Computed values

We ran GGA-PBEsol on a (0001) slab of Fe2Ni intermetallic [P-3m1, #164] (thickness t = 4.8 Å) and found that its magnetic moment is 2.10 μB/atom.
When MoSiC2 [P6_3mc, #186] is calculated with MACE-MPA-0 (machine-learned potential), the lowest optical phonon at the zone centre (negative if imaginary) is 80.55 cm⁻¹.
When a (11-20) slab of trimagnesium diphosphide [P-3m1, #164] (thickness t = 10.3 Å) is calculated with PBEsol+D3, the electron affinity is 3.41 eV.
When indium monoantimonide [P4/nmm, #129] is calculated with GGA-PBE, the density of states within about 0.2 eV of the Fermi level is 0.257 states/eV per atom and the mean Fermi velocity is 6.364 10⁵ m/s.
We ran PET-OMat-S (machine-learned potential) on rock-salt GaAs [Fm-3m] and found that its bulk modulus is 60 GPa. When GaAs (zincblende, F-43m) is measured, the bulk modulus is 75.4 GPa.
We ran MACE-MPA-0 (machine-learned potential) on Ta3Nb3CN5 [Pm, #6] and found that its transverse speed of sound in a polycrystal is 2.966 km/s and its elastic Debye temperature is 440.0 K.
We ran TPSS on a (11-20) slab of bismuth antimonide [R3m, #160] (thickness t = 8.8 Å) and found that its electron affinity is 4.14 eV.
When a (11-20) slab of Al4P3Sb [R3m, #160] (thickness t = 6.0 Å) is calculated with GGA-PBEsol, the work function is 5.15 eV.
When a gallium atom occupying a germanium lattice site (Ga_{Ge}) (next to 2 Ge and 6 Pt) in Pt8Ge3Si5 [Pm, #6] (1 in every 6 substituted) is calculated with GGA-PBE, the density of states within about 0.4 eV of the Fermi level is 0.264 states/eV per atom.
We ran rev-vdW-DF2 on a chlorine atom occupying a tellurium lattice site (Cl_{Te}) in 2H-molybdenum(IV) telluride [P6_3/mmc, #194] (1 in every 16 substituted) and found that its calculated gap between filled and empty levels is 0.000 eV.
We ran PBEsol+D3 on a (001) slab of rutile-type calcium dibromide (thickness t = 8.8 Å) and found that its ionization potential is 6.61 eV.
We ran GGA-PBEsol on a (110) slab of hafnium titanium carbide Hf3TiC4 [P4/mmm, #123] (thickness t = 4.5 Å) and found that its mean distance to the nearest neighbour is 2.162 Å, its distance between the film's outermost nuclei is 2.241 Å and its shortest distance between two atoms is 2.016 Å.
When a neutral titanium vacancy (V_{Ti}) (site 1 of 2) in BST 50/50 [Cm, #8] (supercell size: 30 atoms, reference: pure elements) is calculated with AM05 (remark: doubtful: it includes the strain energy of another functional's geometry), the formation energy is 14.81 eV.
We ran MACE-MPA-0 (machine-learned potential) on the (100) surface of LaNiZnSi [Cmmm] (6.2 Å film) and found that its surface energy is 1.15 J/m2.
We ran GGA-PBE on Ta5NbC3 [Cm] and found that its density is 13.66 g/cm³, its mean distance to the nearest neighbour is 2.185 Å, its lattice constant a is 5.420 Å, its lattice constant b is 9.395 Å, its lattice constant c is 4.937 Å and its β of the conventional cell is 90.13 °.
We ran GGA-PBE on a carbon atom occupying a germanium lattice site (C_{Ge}) (site 5 of 5) in SnSi4Ge5 [Cm, #8] (1 in every 15 substituted) and found that its calculated widest gap near the Fermi level is 0.216 eV and its calculated gap between filled and empty levels is 0.216 eV.